Co₅Rh₃Ru₂ in No. 156, nickel on the ruthenium site (Ni(Ru)) (site 2 of 2), doped with 25% nickel | PBEsol | near-Fermi-level density of states (DOS, window half-width ≈ 0.4 eV): 1.234 states/eV per atom | spin polarisation in the vicinity of the Fermi level: -10.10 % | net magnetic moment of the simulation cell (spin only): 17.89 μ_B | largest local magnetic moment (spin contribution): 1.783 μ_B
TiRu2Al in P4/mmm, (110) surface, 6.4 Å film | r2SCAN | calculated E_gap: 0.00 eV
(112̄0)-oriented BiInCsH surface in No. 156, 9.5-Å-thick slab | HSE06 | slab thickness between the outermost nuclei: 8.977 angstrom | separation of the closest pair of atoms: 1.794 angstrom
SnPb₇Se₈ in No. 2, neutral vacancy on the lead sublattice (V(Pb)) (site 3 of 4), supercell size: 32 atoms, reference: pure elements | PBEsol (remark: doubtful) | formation energy E_f: 1.54 eV
RhOsSrBaO₆ in No. 146 | HSE06 (remark: doubtful: it includes the strain energy of another functional's geometry) | alloy formation enthalpy from the R3̄ parent compounds Sr₂OsRhO₆ and Ba₂OsRhO₆: 9.955 meV per atom
(110)-oriented ZnCa surface in No. 221, 5.1-Å-thick slab | rev-vdW-DF2 | near-Fermi-level density of states (DOS, window half-width ≈ 0.2 eV): 0.778 states/eV per atom
Cs2ZrCl4Br2 in C2/m, neutral Cs vacancy, 36-atom cell | vdW-DF-C09 | net magnetic moment of the simulation cell (spin only): 0.907 μ_B | largest local magnetic moment (spin contribution): 0.100 μ_B
Au₂Nb in No. 191, zirconium on the niobium site (Zr(Nb)), 1 of 9 replaced | r2SCAN-L | near-Fermi-level density of states (DOS, window half-width ≈ 0.4 eV): 0.366 states/eV per atom
Hf8C3N2 in C2/m, neutral Hf vacancy (next to 2 C and 1 N), 26-atom cell, from the pure elements | optB88-vdW (remark: doubtful: it includes the strain energy of another functional's geometry) | formation energy E_f: 3.73 eV
copper germanium sulfide in No. 44, silicon on the sulfur site (Si(S)) (next to 2 Cu and 2 Ge), 1 of 15 replaced | LDA | near-Fermi-level density of states (DOS, window half-width ≈ 0.4 eV): 0.250 states/eV per atom
AlGa₂AsSb₂ in No. 3, tin on the antimony site (Sn(Sb)) (site 3 of 3), 1 of 8 replaced | mBEEF (remark: doubtful: it includes the strain energy of another functional's geometry) | substitutional energy: 0.93 eV
PbCs₂Cl₂At₂ in No. 139 | HSE06 | calculated minimum direct band gap: 3.051 eV | orientationally averaged effective hole mass (harmonic average): 0.793 m₀
SnNbBa₂O₆ in No. 225 | SevenNet-0 (machine-learned potential) | bulk modulus B_0: 70 GPa
(100)-oriented BiSO₃F surface in No. 11, 9.1-Å-thick slab | r2SCAN | surface energy: 0.17 J m⁻²
(100)-oriented CrNb₂TaN₂ surface in No. 129, 7.6-Å-thick slab | r2SCAN (remark: doubtful) | magnetization M: 0.12 μ_B/atom
BiHf₉Si₅ in No. 12, dopants far apart | r2SCAN | minimum Bi–Bi separation: 4.538 angstrom
SnSi₃CGe₃ in No. 160 | PET-OMat-S (machine-learned potential) | elastic tensor component C44: 45.86 GPa | Voigt-Reuss-Hill Poisson ratio ν_VRH: 0.226 | Vickers hardness (empirical model): 7.905 GPa | longitudinal sound velocity v_l (polycrystalline): 5.800 km/s | transverse acoustic velocity v_T in polycrystalline form: 3.453 km/s | Debye temperature from elastic constants: 416.1 K
AgAu₃Pd₃ in No. 176, neutral silver-on-palladium antisite (Ag(Pd)), supercell size: 28 atoms, reference: pure elements | PBEsol | formation energy E_f: -0.16 eV
Zn₄P₆N₁₂Se in No. 217, arsenic on the nitrogen site (As(N)), 1 of 24 replaced | PBEsol | calculated largest energy gap near the Fermi level: 3.062 eV | calculated occupied-unoccupied gap: 3.062 eV
A15 Mo3Pt in Pm-3n, Co substituting for Pt, 1 in 8 | r2SCAN+rVV10 | near-Fermi-level density of states (DOS, window half-width ≈ 0.4 eV): 0.951 states/eV per atom | spin polarisation in the vicinity of the Fermi level: -6.81 % | net magnetic moment of the simulation cell (spin only): 2.836 μ_B | largest local magnetic moment (spin contribution): 1.848 μ_B
NiTaSi in No. 189 | r2SCAN | near-Fermi-level density of states (DOS, window half-width ≈ 0.4 eV): 0.634 states/eV per atom
(100)-oriented CuTa surface in No. 129, 11.1-Å-thick slab | HSE06 (remark: doubtful: it includes the strain energy of another functional's geometry) | surface energy: 2.37 J m⁻²
Rh₃Pu in No. 221 | LDA | near-Fermi-level density of states (DOS, window half-width ≈ 0.4 eV): 3.436 states/eV per atom
Ga₃IrSc₃ in No. 12, neutral vacancy on the scandium sublattice (V(Sc)) (9-fold site), periodic cell with 42 atoms | r2SCAN | near-Fermi-level density of states (DOS, window half-width ≈ 0.4 eV): 0.618 states/eV per atom